CaPtGa6 [P4/mmm], (001) biaxial strain, ε_∥ = +1%, ε_⊥ = 0 | r2SCAN | average distance from each atom to its closest neighbor: 2.636 angstrom | d_min(Ca–first shell): 3.300 angstrom | largest Ca–ligand distance in the first coordination shell: 3.448 angstrom
In4GaAs3Sb2 [Imm2], (010) biaxial strain, ε_∥ = +2.25%, ε_⊥ = 0 | r2SCAN | average distance from each atom to its closest neighbor: 2.830 angstrom | d_min(As–first shell): 2.680 angstrom | largest As–ligand distance in the first coordination shell: 2.924 angstrom
V2Sn3S10 [C2/m], using the V2Sn3Se10 cell parameters | r2SCAN+D3(BJ) | average distance from each atom to its closest neighbor: 2.442 angstrom | average nearest-neighbor distance at the 3-coordinate S site: 2.545 angstrom
Co2Mg3 [P-3m1], using the Co2In3 cell parameters | PBEsol | average distance from each atom to its closest neighbor: 2.466 angstrom | average distance from the Mg site to its first coordination shell: 2.831 angstrom
ZnSeO4 (zinc selenate) [I4_1/a], uniaxial ε_[100] = +1.5%, ε_⊥ = 0 | r2SCAN+D3(BJ) | average distance from each atom to its closest neighbor: 1.721 angstrom | d_min(Zn–first shell): 2.012 angstrom | largest Zn–ligand distance in the first coordination shell: 2.022 angstrom
C8H7BrO2 [P-1], (001) biaxial strain, ε_∥ = +2%, ε_⊥ = 0 | r2SCAN+D3(BJ) | average distance from each atom to its closest neighbor: 1.186 angstrom | d_min(C–first shell): 1.081 angstrom | largest C–ligand distance in the first coordination shell: 1.467 angstrom
MnSb4Se7 [C2/m], 120° spin spiral | PBEsol | average distance from each atom to its closest neighbor: 2.689 angstrom
C8H21NO4Se [P-1], using the C8H21NO4S cell parameters | rVV10 | average distance from each atom to its closest neighbor: 1.152 angstrom | average nearest-neighbor distance at the 4-coordinate Se site: 1.693 angstrom